Task: estimate the r2SCAN+rVV10 result for the band of the antisymmetric C-H stretch of CH3 bonded to C (2 modes per cell) at the reacting site before the step O-H* + O-Si(nPr)Cl2* → (O)2Si(nPr)Cl* + HCl (earlier: Si(nPr)Cl3 binds at O-H and loses Cl as HCl) on SiO2 (amorphous, surface OH: 4.1 nm⁻²) (1.5 nm² surface cell) (remark: one small patch, and a learned potential made the glass).
Answer: bond length averaged over the stretching bonds 1.093 Å and longitudinal interatomic force constant (Cartesian IFC) of the bond 29.8 eV/Å²

Task: estimate the rev-vdW-DF2 result for the band of the antisymmetric C-H stretch of CH3 bonded to N (the lower in wavenumber of 2 such; one mode per cell) at the reacting site after the step Hf(NEtMe)4 → Hf(NEtMe)3* + NEtMe* on clean Ge(100)-p(2×2) with buckled dimers (1.3 nm² surface cell) (remark: the product may have lower forms).
Answer: bond length averaged over the stretching bonds 1.111 Å

Task: estimate the PBEsol result for the band of the Mo-O stretch of O bonded to Mo and Zr (the lower in wavenumber of 2 such; one mode per cell) at the reacting site after the step MoO2Cl2 → MoO2Cl* + Cl* on bare (-111) surface of monoclinic ZrO2 (1.3 nm² surface cell) (remark: the product may have lower forms).
Answer: bond length averaged over the stretching bonds 1.764 Å

Q: What does rev-vdW-DF2 give for the band of the antisymmetric Si-C stretch of CH3 bonded to Si (mixed with the rock of CH3 bonded to Si; 2 modes per cell) at the reacting site after the step N-H* + SiMe3(NMe2) → N-SiMe3* + HNMe2 on aminated monoclinic HfO2(001) covered with bridging NH2 (3.8 per nm²) and bridging OH (3.8 per nm²) (1.1 nm² surface cell) (remark: the product may have lower forms)?
A: The bond length averaged over the stretching bonds is 1.883 Å.

Task: estimate the r2SCAN+rVV10 result for the band of the Hf-Cl stretch of Cl bonded to Hf (2 modes per cell) at the reacting site after the step HfCl4 → HfCl3* + Cl* on bare (111)-oriented Pt (1.1 nm² surface cell) (remark: the product may have lower forms).
Answer: bond length averaged over the stretching bonds 2.331 Å and longitudinal interatomic force constant (Cartesian IFC) of the bond 12.9 eV/Å²

Task: estimate the rev-vdW-DF2 result for the band of the antisymmetric C-H stretch of CH3 bonded to C (mixed with the symmetric C-H stretch of CH2 bonded to C and Ir; 2 modes per cell) at the reacting site before the step Et* + H* → C2H6 (earlier: C2H6 dissociates at a bond to H) on bare (111)-oriented Ir (1.0 nm² surface cell).
Answer: bond length averaged over the stretching bonds 1.108 Å

Q: What does rev-vdW-DF2 give for the band of the antisymmetric C-H stretch of CH3 bonded to N (2 modes per cell) at the reacting site after the step NMe2* → MeN=CH2* + H* (earlier: NMe2 is adsorbed alone) on bare Ru(0001) (1.0 nm² cell) (remark: the product may have lower forms)?
A: The bond length averaged over the stretching bonds is 1.106 Å.

Q: What does r2SCAN+rVV10 give for the band of the antisymmetric Hf-O stretch of O bonded to two Al and Hf (mixed with the bend of OH bonded to two Al; skeletal bend at Al bonded to six O; the lower in wavenumber of 2 such; one mode per cell) at the reacting site after the step O-H* + (O)2HfCl2* → (O)3HfCl* + HCl (earlier: HfCl4 binds at O-H and loses Cl as HCl, then the grafted group loses Cl as HCl to another O-H) on (0001)-oriented α-Al2O3 with a hydroxylated surface (15.3 bridging OH sites/nm²) (1.4 nm² surface cell) (remark: the product may have lower forms)?
A: The bond length averaged over the stretching bonds is 1.923 Å and the longitudinal interatomic force constant (Cartesian IFC) of the bond is 22.9 eV/Å².

Task: estimate the r2SCAN+rVV10 result for the band of the symmetric Al-Mo stretch of Mo bonded to four Al and four Cl (mixed with the motion of the slab's own bonds; Al-Cl stretch of Cl bonded to Al and Mo; one mode per cell) at the reacting site before the step MoCl4* → MoCl3* + Cl* (earlier: MoCl5 dissociates at its bond to Cl) on bare (111)-oriented Al (1.1 nm² surface cell).
Answer: bond length averaged over the stretching bonds 2.582 Å, longitudinal interatomic force constant (Cartesian IFC) of the bond 5.1 eV/Å² and contribution of the assigned motion to the band 43 %

Task: estimate the r2SCAN+rVV10 result for the band of the O-H stretch of OH bonded to Al and Zn (one mode per cell) at the reacting site after the step O-AlCl2* + H2O → O-AlCl(OH)* + HCl (earlier: AlCl3 monomer binds at O-H and loses Cl as HCl) on InGaZnO4 (amorphous, surface OH: 6.9 nm⁻²) (1.2 nm² surface cell) (remark: one small patch, and a learned potential made the glass; the product may have lower forms).
Answer: bond length averaged over the stretching bonds 0.961 Å

Task: estimate the rev-vdW-DF2 result for the band of the C-O stretch of O bonded to C and two W (one mode per cell) at the reacting site after the step Ru(dmbd)(CO)3 → Ru(dmbd)(CO)2* + CO* (dmbd = 2,3-dimethylbutadiene) on bare (110)-oriented W (1.1 nm² surface cell) (remark: the product may have lower forms).
Answer: bond length averaged over the stretching bonds 1.377 Å

Task: estimate the PBEsol result for the band of the Mo-O stretch of O bonded to Cu and Mo (one mode per cell) at the reacting site after the step MoO2Cl2 → MoO2Cl* + Cl* on bare (100)-oriented Cu (1.0 nm² surface cell) (remark: the product may have lower forms).
Answer: bond length averaged over the stretching bonds 1.740 Å

Task: estimate the rev-vdW-DF2 result for the band of the antisymmetric Ge-Si stretch of SiH bonded to two Ge and Si (mixed with the motion of the slab's own bonds; one mode per cell) at the reacting site after the step SiH2* → SiH* + H* (bridging neighbouring atoms of two dimers in one row (Ge and Ge)) on otherwise bare Si(001)-2×1 (2.4 nm² surface cell) (remark: the product may have lower forms).
Answer: bond length averaged over the stretching bonds 2.421 Å

Task: estimate the r2SCAN+rVV10 result for the band of the N-H stretch of hydrogen-bonded NH bonded to two Si (one mode per cell) at the reacting site after the step N-HfCl(NH2)2* + NH3 → N-Hf(NH2)3* + HCl (earlier: HfCl4 binds at N-H and loses Cl as HCl, then NH3 replaces the grafted group's Cl with NH2, releasing HCl (twice)) on NH2/NH-terminated β-Si3N4(0001) (6.0 NH2 nm⁻², 6.0 NH nm⁻²) (1.5 nm² surface cell) (remark: the product may have lower forms).
Answer: bond length averaged over the stretching bonds 1.019 Å, longitudinal interatomic force constant (Cartesian IFC) of the bond 38.5 eV/Å² and H-bond length d(H···N) 2.09 Å

Task: estimate the r2SCAN+rVV10 result for the band of the C-C stretch of CH bonded to two C, Mo and Pt (mixed with the bend of CH bonded to two C and three Mo; the higher in wavenumber of 2 such; one mode per cell) at the reacting site after the step Pt(MeCp)Me3 → Pt(MeCp)Me2* + Me* on bare (110)-oriented Mo (1.1 nm² surface cell) (remark: other bonds also changed, which the equation doesn't show; the product may have lower forms).
Answer: bond length averaged over the stretching bonds 1.535 Å, longitudinal interatomic force constant (Cartesian IFC) of the bond 11.7 eV/Å² and contribution of the assigned motion to the band 35 %

Q: What does r2SCAN+rVV10 give for the band of the Si-H stretch of SiH bonded to two Ge and Si (one mode per cell) at the reacting site after the step SiH3CH3(g) → SiH2CH3* + H* (at the two atoms of one dimer (bare Si and bare Si)) on clean Si0.5Ge0.5(001)-2×1 (2.5 nm² cell) (remark: the product may have lower forms)?
A: The bond length averaged over the stretching bonds is 1.493 Å and the longitudinal interatomic force constant (Cartesian IFC) of the bond is 16.1 eV/Å².